RbPH in P1 by r2SCAN+rVV10 -> average electron effective mass 0.54 m0
Cs3ScNp2Se6 in C2/m by r2SCAN+rVV10 -> average electron effective mass 0.43 m0
AlCrO2Cl2 in Pmm2 by r2SCAN+U+rVV10 -> average electron effective mass 3.40 m0
K3Pr2HoTe6 in C2/m by r2SCAN+rVV10 -> average electron effective mass 0.49 m0
KAgUTe3 in Cmcm by r2SCAN+rVV10 -> average electron effective mass 2.40 m0
Ca3Si2As4 in C2/c by r2SCAN meta-GGA -> average electron effective mass 0.44 m0
CsRbReO4 in I-4 by r2SCAN+rVV10 -> average electron effective mass 6.10 m0
C32H28F6N8O4Zn in P-1 by r2SCAN+rVV10 -> average electron effective mass 6.30 m0
LiCuMnO4 in Imma by r2SCAN+U -> average electron effective mass 0.77 m0
K2PbSnBr6 in R3 by r2SCAN+rVV10 -> average electron effective mass 0.81 m0
C17H12Mn2O5 in Pmn21 by r2SCAN+rVV10 -> average electron effective mass 16.00 m0
Bi2IrO6 in Pc by HSE06 hybrid DFT -> average electron effective mass 0.85 m0
Na3NiPd3O8 in C2/m by r2SCAN+U -> average electron effective mass 1.40 m0
Rb2Mg2InBr7 in I4/mmm by r2SCAN+rVV10 -> average electron effective mass 0.49 m0
Ca3AlN3 in Cmce by r2SCAN meta-GGA -> average electron effective mass 1.20 m0
C17H15NO4S in P-1 by r2SCAN+rVV10 -> average electron effective mass 10.00 m0
CsBa2Ti2F11 in I-4m2 by r2SCAN+U -> average electron effective mass 41.00 m0
KAlBr6 in P1 by r2SCAN+rVV10 -> average electron effective mass 3.90 m0
Zr(IO3)4 in P4/n by r2SCAN+rVV10 -> average electron effective mass 1.20 m0
C13H15N3O8 in P-1 by r2SCAN+rVV10 -> average electron effective mass 22.00 m0
Hf3Pd4Bi4 in I-42m by r2SCAN meta-GGA -> average electron effective mass 0.22 m0
YCo3O6 in C2/m by r2SCAN+U -> average electron effective mass 1.30 m0
ZnVO(PO4) in C2/c by r2SCAN+U -> average electron effective mass 2.30 m0
C14H16N2O6Zn in P-1 by r2SCAN+rVV10 -> average electron effective mass 1.80 m0